Calculated properties

When ordered Ga0.5Al0.5N(11-20) surface (P3m1) (film 7.9 angstroms in thickness) is calculated with GGA-PBE, the valence band maximum below the vacuum level is 5.7 eV. When GeSc2Se2Te2(100) surface (Imm2) (film 8.4 angstroms in thickness) is calculated with GGA-PBE, the valence band maximum below the vacuum level is 4.6 eV. We ran HSE06@PBE on a two-dimensional crystal of ordered InTe0.25Se0.25S0.5 (Cm) (1-layer) (remark: doubtful) and found that its valence band maximum below the vacuum level is 6.0 eV. When a two-dimensional crystal of MoSeTe (P3m1) (1-layer) is calculated with DFT-LDA (remark: doubtful), the valence band maximum below the vacuum level is 5.7 eV.